Computed values

calcium and hafnium co-doped GaN, rocksalt phase, at 12.5% and 12.5% of the cation sites, respectively (fully relaxed, single Ga$_{36}$Ca$_6$Hf$_6$N$_{48}$ SQS) was studied in HSE06 on r2SCAN+rVV10 geometries (remark: not checked against measurements), where its valence band offset relative to the wurtzite phase (anion-aligned) equals -0.35 eV and its conduction band minimum relative to that of the wurtzite phase, anion-aligned equals 0.16 eV. Within CCSD(T)//ωB97X-D3(BJ), dissociative electron attachment to gas-phase Pb(OH) giving OH⁻ and Pb (remark: not checked against measurements; an atom's spin-orbit lowering may be too small) is found to have a thermodynamic threshold energy at 0 K of 1.08 eV. Ga on In's site in bixbyite In2O3 (Ia-3) (charge +1, spin 1/2, on the In site with 6 O at a mean 2.18 Å, about C1 symmetry) was studied in PBEsol on HSE06 geometries, where its total spin population on the Ga atoms equals -0.01 electrons, its total spin population on the In atoms equals -0.01 electrons and its total spin population on the O atoms equals 1.02 electrons. Within PBEsol, zinc and zirconium co-doped AlN, rocksalt phase, at 12.5% and 12.5% of the cation sites, respectively (fully relaxed, single Al$_{36}$Zn$_6$Zr$_6$N$_{48}$ SQS) (remark: the same calculation in r2SCAN+rVV10 missed its lab check) is found to have a total energy relative to the wurtzite structure of 188.2 meV per formula unit. Within rev-vdW-DF2, C_Ta in TaSi$_2$(10$\bar{1}$2) (Si-terminated, site depth 4.2 Å) (carbon relaxes away from the ideal site) (remark: this method missed its lab check on pure metals; a host atom moved far off its site; metastable, as the impurity lies lower away from the site) is found to have a ΔE$_f$(C_Ta) vs. CH$_4$(g) − 2 H$_2$(g) and solid Ta of 6.36 eV. A substitutional Ca atom (Ca$_\text{Si}$) in diamond cubic Si (Fd$\bar{3}$m) was studied in HSE06, where its d$_{min}$(Ca–Si), q = -2 equals 2.74 Å and its Ca dopant offset from the lattice site at q = -2 equals 1.07 Å. Within RPBE//rev-vdW-DF2, the reaction (Cp)* → CHCHCHCHCH* on Si-terminated hexagonal MoSi2(10-11) (remark: not checked against measurements) is found to have a surface reaction energy ΔE, each adsorbate in its own cell of -0.29 eV. Within HSE06 on r2SCAN geometries, an O atom (bonded to 2 Ga and 1 Zn; 2.66 Å from the defect) at interstitial H (charge -1; as H on metal; nearest metals Zn at 1.6 Å, In at 2.0 Å, Zn at 2.5 Å, Zn at 2.5 Å and Ga at 3.0 Å) in amorphous InGaZnO$_4$ (remark: such values missed their lab check; a learned potential made the glass; usually not the lowest form at this charge) is found to have a ¹⁷O quadrupole coupling C_Q (eQV_zz/h) of 4.36 MHz. Within r2SCAN, a Si self-interstitial (Si$_\text{i}$) in beta-Si$_3$N$_4$ (P6$_3$/m) (charge state -1, Cs symmetry) is found to have a bond length r(Si–N) in the defect centre of 2.076 Å and a total magnetic moment (spin contribution) of 1 μB. Within HSE06, F_i in a-In-Zn-O (In:Zn = 1:5) (fluoride site at q = -1, F–Zn bond lengths 2.04, 2.16 and 2.33 Å, E$_F$ at the CBM, referenced to ½F$_2$) (remark: a learned potential made the glass; not checked against measurements; one site in one model) is found to have an E^f (q = -1) of -2.95 eV. Within ωB97M-V/SMD//B3LYP-D4 with no outer waters, Hf(OH)$_3$(H$_2$O)$_4$⁺ (aq) (pentagonal bipyramid, 2S+1 = 1) is found to have a highest occupied MO energy of -10.755 eV, an E(LUMO) (may correspond to a diffuse state) of 0.475 eV, a continuum-model energy of solvation of -413.0 kJ mol⁻¹ and a molecular dipole moment referenced to the center of mass of 12.13 D. gaseous Mo(NtBu)Br2 (name: dibromo(tert-butylimido)molybdenum) was studied in PBE0-D3(BJ)//ωB97X-D3(BJ) (remark: not checked against measurements; a ground state's spin is unsure), where its EA_adiab equals 1.58 eV and its anion vertical electron detachment energy (VEDE) equals 2.24 eV.